formula, system, method, remark, (+3/+2) charge transition level above the VBM of amorphous InGaZnO4 [eV]
V_O–N complex near the a-SiO2/a-InGaZnO4 interface, "depth in a-InGaZnO4 = 3.1 Å, relative to interface 2", HSE, one site in one model; a metastable level; includes a wider rearrangement of the stack; this method missed its lab check, 1.49